DFT results

| Formula | Symmetry | System | Method | Remark | Formation enthalpy [eV] |
|---|---|---|---|---|---|
| Ba₂TiRuO₆ | No. 225 | neutral Va_Ru center, pure-element reservoirs, 40-atom supercell | DFT-PBEsol | - | 4.94 |
| KNaTeBr₆ | No. 149 | neutral Va_Br center, pure-element reservoirs, 27-atom supercell | DFT-r2SCAN | - | 1.64 |
| CaH₂CdO₂Cl₂ | No. 156 | neutral Va_H center (site 2 of 2), pure-element reservoirs, 32-atom supercell | DFT-PBEsol | - | 3.22 |
| HfZrGe2 | R-3m | neutral Zr-on-Hf antisite, 28-atom cell, from the pure elements | DFT-r2SCAN | - | -0.35 |
| Sc5BiSe4 | Immm | neutral Sc vacancy (site 3 of 3), 30-atom cell, from the pure elements | SevenNet-0 (machine-learned potential) | - | 0.55 |
| ScAuO₃ | No. 65 | neutral Auᵢ center, pure-element reservoirs, 30-atom supercell | vdW-DF2 | doubtful: it includes the strain energy of another functional's geometry | 4.97 |
| Zr₇C₃N₄ | No. 8 | neutral Va_C center (site 2 of 3), pure-element reservoirs, 42-atom supercell | r²SCAN+D3(BJ) | doubtful: it includes the strain energy of another functional's geometry | 2.19 |
| ScInAl | P-6m2 | neutral In-on-Al antisite, 36-atom cell, from the pure elements | PET-OMat-S (machine-learned potential) | - | 0.22 |
| Mn₂Fe₃Ni₃ | No. 99 | neutral Va_Ni center (next to 4 Fe, 4 Mn and 4 Ni), pure-element reservoirs, 32-atom supercell | MACE-MPA-0 (machine-learned potential) | - | 1.79 |
| YMn2Si | R3m | neutral Si vacancy, 32-atom cell, from the pure elements | DFT-PBEsol | - | 3.03 |
| filled skutterudite EuFe₄Sb₁₂ | - | neutral Oᵢ center, pure-element reservoirs, 34-atom supercell | DFT-PBEsol | not the ground state | -1.49 |
| Ti5In2Sb | I4/mmm | neutral Sb-on-In antisite, 32-atom cell, from the pure elements | DFT-r2SCAN | - | -0.20 |
| Pd₂AuSnSb | No. 156 | neutral Au_Sb center, pure-element reservoirs, 30-atom supercell | BEEF-vdW | doubtful: it includes the strain energy of another functional's geometry | 0.02 |
| CsClF₂ | No. 166 | neutral Va_F center, pure-element reservoirs, 32-atom supercell | r²SCAN+D4 | - | 2.20 |
| Pd₂Ni₃GeSi₃ | No. 38 | neutral Va_Ge center, pure-element reservoirs, 36-atom supercell | PET-OMat-S (machine-learned potential) | - | -0.40 |
| Ruddlesden-Popper Sr₃Mn₂O₇ | - | neutral Va_O center (site 2 of 3), pure-element reservoirs, 48-atom supercell | DFT-PBEsol | not the ground state | 3.09 |
| MnCu2Ga | P4/mmm | neutral Cu-on-Ga antisite, 32-atom cell, from the pure elements | MACE-MPA-0 (machine-learned potential) | - | 0.69 |
| HfFe6Ga6 | Immm | neutral Hf-on-Ga antisite (site 1 of 3), 26-atom cell, from the pure elements | DFT-PBEsol | - | -0.28 |
| ScInGaN₃ | No. 8 | neutral Sc_Ga center (site 1 of 2), pure-element reservoirs, 36-atom supercell | DFT-HSE06 | doubtful: it includes the strain energy of another functional's geometry | -2.83 |
| La₂AgGa₂ | No. 12 | neutral La_Ag center, pure-element reservoirs, 30-atom supercell | DFT-r2SCAN | - | 0.91 |
| In3Al3As2Sb4 | Cm | neutral Al vacancy (next to 1 As and 3 Sb), 36-atom cell, from the pure elements | DFT (LDA) | doubtful | 1.58 |
| BaMg₃La₂ | No. 123 | neutral Va_La center, pure-element reservoirs, 24-atom supercell | DFT-HSE06 | doubtful: it includes the strain energy of another functional's geometry | 1.82 |
| Cd₅ZnSTe₅ | No. 25 | neutral Sᵢ center, pure-element reservoirs, 24-atom supercell | r²SCAN+rVV10 | - | 0.77 |
| Ti3CuAl8 | Imm2 | neutral Ti vacancy (site 2 of 3), 24-atom cell, from the pure elements | MS-PBEl | doubtful: it includes the strain energy of another functional's geometry | 1.97 |